Computed values

| Compound | Space group | Functional | Formation energy [eV/atom] |
|---|---|---|---|
| monoclinic RaYF$_5$ | C2/c, No. 15 | r2SCAN | -4.3 |
| monoclinic Rb$_3$TcN$_3$ | P2$_1$/c, No. 14 | r2SCAN | -0.3 |
| C12H16Cl2CuN4O4 | P21/c | r2SCAN+rVV10 | -0.4 |
| orthorhombic CdSnBrCl$_3$ | Cmcm, No. 63 | r2SCAN+rVV10 | -1.1 |
| rhombohedral Y$_8$ZnSe$_4$S$_3$ | R-3m, No. 166 | r2SCAN | -1.9 |
| monoclinic La$_6$BiAs$_5$ | C2/m, No. 12 | r2SCAN+rVV10 | -1.7 |
| cubic ScFeCo$_4$ | F-43m, No. 216 | r2SCAN | -0.1 |
| KCaReH9 | Pnma | r2SCAN | -0.3 |
| tetragonal RbBa$_2$AcF$_8$ | I-4m2, No. 119 | r2SCAN | -4.1 |
| cubic BaCaHfZrO$_6$ | F-43m, No. 216 | r2SCAN | -3.5 |
| orthorhombic Sc$_3$IrGe$_2$ | Pnma, No. 62 | r2SCAN | -0.9 |
| Y2ZnS4 | Fd-3m | r2SCAN | -1.9 |